First-principles data

When the (110) surface of PbCdBr4 (P212121) is calculated with r2SCAN+rVV10, the surface formation energy is 0.23 J/m².
We ran r²SCAN on Mg$_{16}$AuZr$_7$O$_{32}$ (No. 2) and found that its magnetization M is 0.00 μ_B/atom.
When Sc$_4$ThGeN$_3$ (No. 63) is calculated with r²SCAN, the magnetization M is 0.00 μ_B/atom.
When Na$_3$InN$_2$ (No. 206) is calculated with SCAN, the V/N is 14.5 Å³/atom.
We ran r²SCAN on Ti$_{13}$Si$_3$B$_{20}$ (No. 187) and found that its formation energy per atom is -1.02 eV/atom.
We ran r2SCAN+rVV10 on full-Heusler Na$_2$TlSb and found that its V/N is 26.1 Å³/atom.
When Ba7Ca8PbO16 (Pm) is calculated with r2SCAN0, the V/N is 17.4 Å³/atom.
We ran r²SCAN on O at infinite dilution in HfTiC (No. 216) and found that its E$_{sol}$(O_C) is -5.47 eV, its C-site substitutional solution enthalpy of O at solute saturation is 0.72 eV and its relaxation volume of O on the C site is -2.5 Å³.